DFT results

Within r²SCAN+rVV10 shifted to the HSE06 gap, RbLuCdSe3 [Cmcm] is found to have a real part of the refractive index for E ∥ a at 589 nm of 2.51, a n (E ∥ b, λ = 589 nm) of 2.37 and a RI at 589 nm (along c) of 2.55.
Within r2SCAN, Eu3Ga2P4 [No. 15] is found to have an average Eu Bader charge of 1.39 e, an average Ga Bader charge of 0.77 e and an average P Bader charge of -1.43 e.
Tl3Mg2CdF9 [P-3m1] was studied in HSE06, where its calculated minimum direct energy gap equals 5.10 eV, its calculated band gap with SOC equals 4.89 eV and its calculated min. direct gap (incl. SOC) equals 4.94 eV.
KZrF5 [No. 2] was studied in r2SCAN, where its electronic band gap at the r2SCAN level without SOC equals 6.54 eV.